compound & space group & system & method & remark & result \\
\hline
AlCu$_{2}$Fe & Fm$\bar{3}$m & - & TM & not the ground state & total magnetic moment per atom 0.69 Bohr magnetons per atom \\
C$_{6}$H$_{3}$Cl$_{3}$ & C2/c & at 4 gigapascals & rVV10 & - & directional harmonic mean hole mass ⟨1/m$_{h}$*⟩⁻¹ 1.383 m0 \\
Ni2V2O7 & C2/c & - & r2SCAN & not the ground state & calculated energy gap 1.40 eV \\
MgIn2 & I4/mmm & - & PBEsol & - & K$_{0}$ 45 GPa \\
CuFeBr2I2 & C2 & - & HISS & - & calculated energy gap 2.33 eV \\
MgZn4SSe4 & I-4m2 & - & PET-OMat-S (machine-learned potential) & - & G$_{Hill}$ 24.96 GPa; Hill Young's modulus E$_{H}$ 65.07 GPa; stiffness matrix element C11 95.94 GPa; stiffness matrix element C12 24.63 GPa; stiffness matrix element C13 44.51 GPa; stiffness matrix element C33 77.63 GPa \\
I$_{6}$Pb$_{5}$Se$_{2}$ & C2/m & in the Pb$_{5}$S$_{2}$I$_{6}$ lattice & LDA & - & effective mass of electrons 0.42 m0 \\
Y4Ta2O11 & P-1 & - & PBEsol & doubtful: the cell isn't fully relaxed & mean atomic volume 12.4 Å³ per atom \\
AuPt$_{4}$U & F$\bar{4}$3m & - & WC & - & density of states N(E) averaged over approximately E$_{F}$ ± 0.2 eV 1.797 states/eV per atom; spin polarization near E$_{F}$ 77.23 %; maximum spin magnetic moment on a single atom 1.419 μ_B \\
FeLuNO & P4/mmm & - & PBEsol+DMFT & - & calculated energy gap 1.33 eV \\
Rh3P2 & P-4m2 & - & PBEsol & - & calculated energy gap 0.00 eV \\
C$_{14}$H$_{14}$N$_{4}$O$_{6}$ & P$\bar{1}$ & - & LDA & - & effective mass of electrons 4.48 m0 \\